DFT results

When the calcium lead sulfide Ca5PbS6 (C2/m, monoclinic) is calculated with r²SCAN, the volume is 23.8 Å³/atom.